Computed values

[PET-OMat-S+D3(BJ) (machine-learned potential)] YInGa2N4 (space group I-4): cell volume per atom = 14.0 Å³/atom